compound, symmetry, theory, reflectance (450 nm) [%], reflectance (550 nm) [%], reflectance (633 nm) [%], reflectance (650 nm) [%]
PdPt2In2, "C2/c, monoclinic", DFT-r2SCAN, 44, 54, 60, 61
Sr3Ca3Zn4, Amm2, DFT-r2SCAN, 74, 73, 76, 75